| crystal | case | theory | remark | result |
|---|---|---|---|---|
| Ag migration along the Σ5 (310)[001] symmetric tilt grain boundary in fcc Rh | - | RPBE | the same calculation in r2SCAN missed its lab check | ΔE$_{sub}$ of Ag relative to the most stable Ag state there 0.00 eV; relative stability of the Ag_Rh–V_Rh pair (energy above the most stable Ag state there) 1.01 eV; excess energy of interstitial or interstitialcy Ag over the most favorable Ag state there 0.92 eV |
| Ag diffusion along the coincidence interface of Cu(111) with Al-terminated α-Al$_{2}$O$_{3}$(0001) | 13:4 coincidence cell, rotation angle 13.9°, Al$_{2}$O$_{3}$ strained by -4.2% and -4.2% | DFT (PBEsol) | the same calculation in r2SCAN missed its lab check; an idealized interface; the cell's two interfaces act on each other across the thin layer | ΔE$_{sub}$ of Ag relative to the most stable Ag state there 0.00 eV |